Within vdW-DF2, a neutral Si interstitial (Siᵢ) in ordered Sr₄.₅Ca₀.₅Si₃ (space group C2/m, No. 12) (32-atom supercell, referenced to the pure elements) (remark: doubtful: it includes the strain energy of another functional's geometry) is found to have a ΔEf of 1.1 eV.

A neutral Mg vacancy (next to 3 Se and 1 Te) in Mg2Hg4Se3Te3 (space group P1) (36-atom cell, from the pure elements) was studied in PET-OMAD-S+D3(BJ) (machine-learned potential), where its ΔEf equals 3.2 eV.

the Al₄CuNi₂ (112̄0) surface (space group R3̄m, No. 166) (6.1 Å thick film) was studied in DFT-r2SCAN, where its workfunction equals 4.7 eV.

Within DFT-PBEsol, the Ni₄PdS₈ (001) surface (space group F4̄3m, No. 216) (4.7 Å thick film) is found to have a valence band maximum below the vacuum level of 5.4 eV.

Hf3Zr2S2Se8 (space group Cm) was studied in r2SCAN+rVV10, where its harmonic average of the effective mass of holes over crystal directions equals 0.285 m₀.

Within DFT-r2SCAN, a Sr-on-Y substitution (Sr_Y) in rocksalt YN (space group Fm3̄m, No. 225) (substituted fraction x = 1/27) is found to have a unit-cell edge length a of 4.910 angstrom, an avg. dopant–NN distance (6 neighbors) of 2.575 angstrom and a relative change in volume per atom of 0.835 %.

The (11-20) surface of Ti4InBiN2 (space group P-6m2) (6.4 Å film) was studied in DFT-r2SCAN, where its N(E) within ~0.2 eV of EF equals 0.630 states/eV per atom.

Within rVV10, ordered W₀.₄Mo₀.₆S₁.₂Se₀.₈ (space group Cm, No. 8) (remark: doubtful) is found to have an electron effective mass m* of 0.70 m₀.

PtSiGe (space group P4/mmm) was studied in DFT-r2SCAN, where its average volume per atom equals 17 Å^3/atom.

Within DFT-PBEsol, a neutral Mn-site vacancy (V_Mn) in B2 RhMn (supercell size: 32 atoms) is found to have an average nearest-neighbor outward relaxation at the defect site of -0.011 angstrom and a maximum change in position of a host atom of 0.036 angstrom.

Measurements on undoped SnCdCu2S4 (I-42m) find a band gap of 1.37 eV. A Hg-on-Cd substitution (Hg_Cd) in SnCdCu₂S₄ (space group Pmn2₁, No. 31) (substituted fraction x = 1/4) was studied in evGW0@r2SCAN, where its theoretical widest DOS gap near the Fermi level EF equals 0.207 eV and its theoretical occupied-unoccupied gap equals 0.207 eV.

Within DFT-r2SCAN, the ordered CdS₀.₄Se₀.₂Te₀.₄ (010) surface (space group Cm, No. 8) (6.5 Å thick film) is found to have a surface energy of 0.4 J/m2.